Computed values

a 5-atom W cluster on bare MgO(100) (lowest form found, unreacted with the surface) was studied in rev-vdW-DF2 (remark: the same calculation in r2SCAN+rVV10 missed its lab check), where its energy released per atom when isolated adatoms aggregate into the cluster (positive if exothermic) equals 3.68 eV, its adatom detachment energy (one atom, final state an isolated adatom) equals 5.22 eV, its per-atom energy with the bulk metal as zero equals 3.38 eV, its Eb/n relative to isolated gas-phase atoms (positive = bound) equals 5.35 eV and its reaction energy for dissociation into adsorbed fragments of 3 and 2 atoms equals 5.78 eV.

Na at an interstitial site (Naᵢ) in diamond (C) (q = +1) was studied in DFT (r2SCAN), where its diagonal element of the isotropic on-site force-constant matrix of Na equals 56.3 eV/Å².

nitrogen-doped 4H-SiC (P6_3mc) containing 1.3×10²¹ cm⁻³ of substitutional N_Si (2.78% of that sublattice) (periodic array of neutral dopants, site beside 4 C (quasi-cubic), at the undoped r2SCAN lattice, second-lowest competing form, moved to the site beside 4 C (hexagonal), site symmetry 3m) was studied in DFT (r2SCAN) (remark: not checked against measurements), where its energy relative to the preferred form with site symmetry m equals 0.16 eV, its average first-shell distance around nitrogen equals 1.816 Å, its shortest distance from N to an atom in its first coordination shell equals 1.618 Å, its length of the longest bond between nitrogen and its nearest neighbours equals 2.411 Å, its N off-centering distance equals 0.33 Å and its spin magnetic moment per dopant atom equals 1 μ_B.

Within r2SCAN+rVV10//rev-vdW-DF2, the surface reaction CCHCHCHCCHO(ads) + O(ads) → CCCHCHCCHO(ads) + OH(ads) on Mo(111) (remark: not checked against measurements) is found to have a reaction energy for separately adsorbed reactants and products of -0.10 eV.

Within PBEsol on r2SCAN+rVV10 geometries, w-Al₀.₇₅₀Gd₀.₂₅₀N with a 180° domain wall on (112̄0) (inversion domain boundary of armchair type, one random atomic arrangement on 240 sites, no configurational averaging) (remark: not checked against measurements) is found to have an EDW of 223 mJ/m² and a mean ΔEDW,mig (flat wall, single step) of 167 mJ/m².

Within B3LYP-D4/C-PCM, the second transition state in the aqueous cleavage of the Si-N bond of Si(OH)3-N(SiH3)2 (a cluster model of silicon nitride) by water (helped by NH4⁺) (3 further explicit waters, etchant at 1 mol/L, associative path; at this point: Si-N breaks and 2 H transfers) is found to have a Si–N distance to the leaving group of 2.036 Å and a magnitude of the imaginary vibrational frequency of 777 cm^-1.

the gas-phase ion-pair formation e⁻ + WO2(OH)(OtBu) → WO2(OtBu)⁺ + OH⁻ + e⁻ was studied in B2GP-PLYP-D3(BJ)//ωB97X-D3(BJ) (remark: not checked against measurements), where its thermochemical onset at 0 K equals 11.61 eV.

one W atom on free-standing graphene with a 21.8° tilt boundary of pentagons and heptagons was studied in RPBE on r2SCAN+rVV10 geometries (remark: not checked against measurements; assumes that the spin changes freely), where its energy barrier for passing through the monolayer from the landing site equals 2.42 eV.

Within r2SCAN+rVV10//rev-vdW-DF2, atomic F adsorbed on Si-terminated IrSi(011) (axes b < a < c) (lateral cell area: 1.57 nm²) (remark: not checked against measurements; the surface itself rearranges; may be far too high, as forms that rebuild the surface were set aside) is found to have a ΔEf per adsorbate at 7.6 nm^-2 vs. F₂(g), mean of -4.05 eV.

Within rev-vdW-DF2, the loss of one H atom from adsorbed HCOOH to the Rh(111) surface, leaving COOH* and H* (remark: the saddle is mainly another motion than the bond's breaking) is found to have a transition-state C–H bond length for the bond being broken of 1.15 Å, a rigid-slab imaginary frequency at the first-order saddle point, given as a positive number of 145 cm^-1, a net adsorbate charge at the transition state from Bader analysis of -0.20 e and a ΔZPE‡ (forward) of -0.06 eV.

Within r2SCAN+rVV10, non-polar orthorhombic (Pbcn) HfO2 with uncompensated vacancies on 6.25% of the O sites (variable-cell relaxation to zero stress, Hf₃₂O₆₀ supercell) (remark: not checked against measurements) is found to have a smallest of the three pseudocubic lattice parameters of 4.942 Å, an intermediate pseudocubic lattice parameter of 5.152 Å and a longest cell edge in the pseudocubic setting of 5.609 Å.

Within DFT (r2SCAN), an In atom (with a share of the trapped electrons; neighbours O at 2.13, 2.23, 2.32 and 2.64 Å; nearest metal In at 2.88 Å; 2.04 Å from the defect) at an O vacancy holding one H (charge -1; as H on metal; the missing O was bonded to 4 In; nearest metals In at 2.0 Å, In at 2.1 Å, In at 2.2 Å, In at 2.8 Å and Ga at 3.3 Å) in indium gallium oxide (amorphous, 1 In per 2 Ga) (remark: not checked against measurements; a learned potential made the glass; metals trap two of the electrons, and in HSE06 such forms are almost never as stable as charge +1; without the cell's charged background, about 0.2 eV higher per unit of positive charge; with the core hole its sign may differ) is found to have an initial-state In 1s core-level binding energy shift relative to the In average in the defect-free film of 0.55 eV and a ΔEB(In 1s, initial state) with respect to the same site in the defect-free cell of 0.19 eV.